hexagonal Ni2Si (dinickel silicide) (space group P-62m, #189) by r2SCAN, from the Fermi surface → average Drude plasma frequency 4.02 eV [measured: Ni2Si (Pnma): plasma energy 2.4 eV (optical)]
hexagonal ZnTiN2 (zinc titanium nitride) (space group P6_3/mmc, #194) by HSE06 → calculated band gap E_g 1.04 eV